Computed values

NiPtF6 (R-3) by PBEsol+DMFT -> max. long-lived d moment (PM state) 1.908 μ_B, largest instantaneous d-shell magnetic moment 1.935 μ_B
VPt3 (Pm-3m), -1.5% uniaxial strain along [001] by PBEsol+DMFT -> max. long-lived d moment (PM state) 1.349 μ_B, largest instantaneous d-shell magnetic moment 2.210 μ_B, quasiparticle mass renormalization 2.091
Mn5Ir (C2/m) by PBEsol+DMFT (remark: not the ground state) -> max. long-lived d moment (PM state) 1.076 μ_B, largest instantaneous d-shell magnetic moment 2.306 μ_B, quasiparticle mass renormalization 2.057
monoclinic BaCo$_{2}$Cu (Cm) by PBEsol+DMFT -> max. long-lived d moment (PM state) 0.860 μ_B, largest instantaneous d-shell magnetic moment 1.589 μ_B, quasiparticle mass renormalization 2.652
trigonal Ti$_{5}$TaAl$_{2}$C$_{4}$ (P$\bar{3}$m1) by PBEsol+DMFT -> max. long-lived d moment (PM state) 0.089 μ_B, largest instantaneous d-shell magnetic moment 1.542 μ_B, quasiparticle mass renormalization 1.088
orthorhombic HfIrCoIn (Imm2) by PBEsol+DMFT -> max. long-lived d moment (PM state) 0.825 μ_B, largest instantaneous d-shell magnetic moment 1.559 μ_B, quasiparticle mass renormalization 2.573
Ni2B (I4/mcm) by PBEsol+DMFT -> max. long-lived d moment (PM state) 0.075 μ_B, largest instantaneous d-shell magnetic moment 1.040 μ_B, quasiparticle mass renormalization 1.371
tetragonal iron diantimonide (I4/mcm), using the FeBi$_{2}$ cell parameters by PBEsol+DMFT -> max. long-lived d moment (PM state) 2.217 μ_B, largest instantaneous d-shell magnetic moment 2.539 μ_B
tetragonal Sc$_{3}$Rh$_{2}$Ag (P4/mmm) by PBEsol+DMFT -> max. long-lived d moment (PM state) 0.032 μ_B, largest instantaneous d-shell magnetic moment 1.188 μ_B, quasiparticle mass renormalization 1.028
tetragonal Ti$_{3}$Pt$_{4}$ (I4/mmm) by PBEsol+DMFT -> max. long-lived d moment (PM state) 0.163 μ_B, largest instantaneous d-shell magnetic moment 1.574 μ_B, quasiparticle mass renormalization 1.132
trigonal TaMoInC (P$\bar{3}$m1) by PBEsol+DMFT -> max. long-lived d moment (PM state) 0.096 μ_B, largest instantaneous d-shell magnetic moment 1.753 μ_B, quasiparticle mass renormalization 1.053
tetragonal Ti$_{2}$ZrZn$_{3}$ (P4/mmm) by PBEsol+DMFT -> max. long-lived d moment (PM state) 0.171 μ_B, largest instantaneous d-shell magnetic moment 1.741 μ_B, quasiparticle mass renormalization 1.199
alpha-NiS (P63/mmc) by PBEsol+DMFT -> max. long-lived d moment (PM state) 0.183 μ_B, largest instantaneous d-shell magnetic moment 1.086 μ_B, quasiparticle mass renormalization 1.466
FePt2Cu (P4/mmm) by PBEsol+DMFT -> max. long-lived d moment (PM state) 2.731 μ_B, largest instantaneous d-shell magnetic moment 2.920 μ_B
tetragonal MgNb$_{2}$Si$_{2}$ (P4/mbm) by PBEsol+DMFT -> max. long-lived d moment (PM state) 0.149 μ_B, largest instantaneous d-shell magnetic moment 1.744 μ_B, quasiparticle mass renormalization 1.136
trigonal V$_{2}$O (P$\bar{3}$m1) by PBEsol+DMFT -> max. long-lived d moment (PM state) 0.297 μ_B, largest instantaneous d-shell magnetic moment 1.865 μ_B, quasiparticle mass renormalization 1.486
C11b Zr$_{2}$Pd by PBEsol+DMFT -> max. long-lived d moment (PM state) 0.022 μ_B, largest instantaneous d-shell magnetic moment 0.796 μ_B, quasiparticle mass renormalization 1.009
trigonal LaScNi$_{2}$Sn$_{2}$ (P$\bar{3}$m1) by PBEsol+DMFT -> max. long-lived d moment (PM state) 0.055 μ_B, largest instantaneous d-shell magnetic moment 0.988 μ_B, quasiparticle mass renormalization 1.186
orthorhombic ordered Zr$_{0.5}$Ti$_{0.5}$Si (Pmc2$_{1}$) by PBEsol+DMFT -> max. long-lived d moment (PM state) 0.040 μ_B, largest instantaneous d-shell magnetic moment 1.623 μ_B, quasiparticle mass renormalization 1.093
cubic V$_{3}$CrRu$_{4}$ (Im$\bar{3}$m) by PBEsol+DMFT -> max. long-lived d moment (PM state) 2.509 μ_B, largest instantaneous d-shell magnetic moment 3.042 μ_B
hexagonal NbAuAl (P$\bar{6}$m2), using the HfAuAl cell parameters by PBEsol+DMFT -> max. long-lived d moment (PM state) 0.227 μ_B, largest instantaneous d-shell magnetic moment 1.824 μ_B, quasiparticle mass renormalization 1.198
Ni₃AgN (Pm3̄m), -3% biaxial strain in the (001) plane by PBEsol+DMFT -> max. long-lived d moment (PM state) 0.281 μ_B, largest instantaneous d-shell magnetic moment 1.054 μ_B, quasiparticle mass renormalization 1.744
CsCl-type iron monosilicide by PBEsol+DMFT -> max. long-lived d moment (PM state) 0.112 μ_B, largest instantaneous d-shell magnetic moment 1.551 μ_B, quasiparticle mass renormalization 1.296
orthorhombic VIrO$_{4}$ (Cmmm), using the RuIrO$_{4}$ cell parameters by PBEsol+DMFT -> max. long-lived d moment (PM state) 1.920 μ_B, largest instantaneous d-shell magnetic moment 2.340 μ_B
monoclinic BaSr$_{2}$Cu$_{3}$O$_{6}$ (C2/m) by PBEsol+DMFT -> max. long-lived d moment (PM state) 0.221 μ_B, largest instantaneous d-shell magnetic moment 0.900 μ_B, quasiparticle mass renormalization 1.345
AgMn2InTe4 (I-42m), -0.75% biaxial strain in the (001) plane by PBEsol+DMFT -> max. long-lived d moment (PM state) 4.814 μ_B, largest instantaneous d-shell magnetic moment 4.834 μ_B
monoclinic ordered Ta$_{0.5}$Nb$_{0.5}$GeSi (C2/m) by PBEsol+DMFT -> max. long-lived d moment (PM state) 0.092 μ_B, largest instantaneous d-shell magnetic moment 1.725 μ_B, quasiparticle mass renormalization 1.037
MnP-type PdSi (Pnma), -1.2% uniaxial strain along [001] by PBEsol+DMFT -> max. long-lived d moment (PM state) 0.014 μ_B, largest instantaneous d-shell magnetic moment 0.780 μ_B, quasiparticle mass renormalization 1.014
Zr2TiCu2In3 (Amm2) by PBEsol+DMFT -> max. long-lived d moment (PM state) 0.445 μ_B, largest instantaneous d-shell magnetic moment 1.704 μ_B, quasiparticle mass renormalization 1.227
Nb2AuC (P63/mmc) by PBEsol+DMFT -> max. long-lived d moment (PM state) 0.048 μ_B, largest instantaneous d-shell magnetic moment 1.695 μ_B, quasiparticle mass renormalization 1.076
orthorhombic Fe$_{5}$Sn (Cmmm) by PBEsol+DMFT -> max. long-lived d moment (PM state) 2.333 μ_B, largest instantaneous d-shell magnetic moment 2.622 μ_B
monoclinic CuCo$_{3}$Pt$_{2}$ (P2/m) by PBEsol+DMFT -> max. long-lived d moment (PM state) 1.240 μ_B, largest instantaneous d-shell magnetic moment 1.752 μ_B, quasiparticle mass renormalization 2.768